formula  symmetry  case  theory  remark  result
rhombohedral ordered Ga<sub>0.75</sub>Al<sub>0.25</sub>P<sub>0.75</sub>Sb<sub>0.25</sub>  R3m  (11-20) slab, 7.9-Å-thick slab  r2SCAN+D4  doubtful: it includes the strain energy of another functional's geometry  surface energy 0.81 J m⁻²
tetragonal Cu<sub>5</sub>ZrSc<sub>4</sub>  P4/mmm  neutral Zr vacancy (V<sub>Zr</sub>), 40-atom cell, chemical potentials of the pure elements  DFT (PBEsol)  -  formation energy E<sub>f</sub> 2.11 eV
Al<sub>4</sub>Cr  -  (101) film, t<sub>film</sub> ≈ 12 Å, surface ∥ parent {215}_tet, Ga replacing the outermost Al  hybrid DFT (HSE06)  -  calculated E<sub>g</sub> 0.00 eV
NbGa5Se9  P1  middle pair  DFT (r2SCAN)  -  calculated maximum bandgap in the neighbourhood of the Fermi energy 0.736 eV; calculated energy separation between the highest filled and lowest empty states 0.736 eV
cubic TlNaFr<sub>2</sub>Cl<sub>6</sub>  Fm-3m  neutral antisite Na on the Tl sublattice (Na<sub>Tl</sub>), 40-atom cell, chemical potentials of the pure elements  r2SCAN+D3(BJ)  doubtful: the cell's symmetry or starting geometry may have kept it from a lower structure  formation energy E<sub>f</sub> 1.83 eV
tetragonal W<sub>2</sub>Ti  I4/mmm  (001) slab, 9.5-Å-thick slab  EAM (force field)  -  surface energy 3.38 J m⁻²
tetragonal AlFe<sub>2</sub>B<sub>2</sub>  P4/mbm  (100) slab, 8.3-Å-thick slab  DFT (PBEsol)  -  magnetic moment per atom 0.37 μB per atom
SrCu2O3  Cmmm  C substituting for O (6-fold site), 8.33% C  PBEsol+DMFT  -  largest long-lived d-shell local moment in the paramagnetic state 0.707 Bohr magnetons; largest instantaneous d-shell magnetic moment 0.929 Bohr magnetons
hexagonal Al<sub>3</sub>CuZr<sub>3</sub>Ge<sub>2</sub>  P-62m  -  rev-vdW-DF2  -  DOS near E<sub>F</sub> (about ±0.4 eV) 0.367 states/eV per atom
cubic IrCaP  P2<sub>1</sub>3  (001) slab, 9.2-Å-thick slab  DFT (PBEsol)  -  workfunction 3.95 eV
hexagonal YbCsS<sub>2</sub>  P6<sub>3</sub>/mmc  substitutional As impurity at the S site (As<sub>S</sub>), 1 out of 16  TM  -  DOS near E<sub>F</sub> (about ±0.4 eV) 0.208 states/eV per atom
orthorhombic CuPd<sub>2</sub>Pt  Cmcm  (010) slab, 7.7-Å-thick slab  EAM (force field)  -  surface energy 1.91 J m⁻²
hexagonal AlCu<sub>3</sub>Ti<sub>2</sub>  P6<sub>3</sub>/mmc  (10-10) slab, 12.8-Å-thick slab  DFT (PBEsol)  -  magnetic moment per atom 0.42 μB per atom
monoclinic InBi<sub>3</sub>Sn<sub>2</sub>Se<sub>8</sub>  C2/m  -  hybrid DFT (HSE06)  -  formation energy -0.43 eV per atom
triclinic Ga<sub>2</sub>MgSe<sub>2</sub>Te<sub>2</sub>  P1  substitutional Ca impurity at the Mg site (Ca<sub>Mg</sub>), 1 out of 5  DFT (r2SCAN)  -  lattice constant a 6.069 angstrom; b lattice parameter 6.141 angstrom; unit-cell parameter c 6.929 angstrom; average distance from the dopant site to its 4 nearest neighbors 2.931 angstrom; ΔV<sub>atom</sub>/V<sub>atom</sub> 2.082 %
monoclinic Sn<sub>2</sub>Cu<sub>4</sub>AgPd  Pm  neutral antisite Sn on the Cu sublattice (Sn<sub>Cu</sub>) (site 1 of 4), 32-atom cell, chemical potentials of the pure elements  DFT (PBEsol)  -  formation energy E<sub>f</sub> 0.65 eV
Y4Pd3Cu  Pmm2  Sr substituting for Y (next to 7 Pd), 1 in 16  DFT (r2SCAN)  -  substitution energy E<sub>sub</sub> 0.90 eV
alpha-UNa<sub>2</sub>O<sub>4</sub>  -  (100) slab, 11.4-Å-thick slab  DFT (r2SCAN)  -  calculated min. direct gap 1.847 eV
cubic PtIrGe  F-43m  neutral Pt interstitial (Pt<sub>i</sub>), calculated in a cell of 24 atoms  DFT (r2SCAN)  -  DOS near E<sub>F</sub> (about ±0.4 eV) 0.325 states/eV per atom
orthorhombic Bi<sub>2</sub>CaO<sub>4</sub>  Fdd2  (110) slab, 8.2-Å-thick slab  DFT (r2SCAN)  -  CBM depth below vacuum 1.92 eV
hexagonal NiLaSb  P6<sub>3</sub>/mmc  (11-20) slab, 6.5-Å-thick slab  MACE-MPA-0 (machine-learned potential)  -  surface energy 1.06 J m⁻²
Ba2LaNbO6  C2/m  Cd substituting for Nb, 1 in 4  SG4  -  calculated energy separation between the highest filled and lowest empty states 0.000 eV
hexagonal MnLa<sub>4</sub>OS<sub>6</sub>  P6<sub>3</sub>mc  neutral S vacancy (V<sub>S</sub>) (3-fold site), calculated in a cell of 24 atoms  optPBE-vdW  not the ground state; doubtful: the moment doesn't fit the electron count, so bands are partly filled on this k-mesh  calculated maximum bandgap in the neighbourhood of the Fermi energy 0.935 eV; calculated energy separation between the highest filled and lowest empty states 0.000 eV
triclinic Re<sub>3</sub>Ta<sub>3</sub>S<sub>11</sub>Cl  P-1  two widely spaced dopants  rMS-RPBEl  -  DOS near E<sub>F</sub> (about ±0.4 eV) 0.260 states/eV per atom